First-principles data

Calculations on a surface N atom (bonded to 3 Ga, and to Al of the adsorbate; 0.1 Å above the adsorbate-free surface's top heavy atom; one of 2 alike) beside reacted AlMe3 (split into CH3Al (on Ga and N) and 2 × CH3 (on Ga)) on clean GaN(10-10) slab (adsorbed at a surface density of 1.01 × 10¹⁴ per cm²) with r2SCAN+rVV10 (remark: other products may be lower) yield a d_min(N–Ga) of 1.95 angstrom, a longest N–Ga bond length of 2.03 angstrom and a length of the N-Al bond to the adsorbed species of 1.88 angstrom.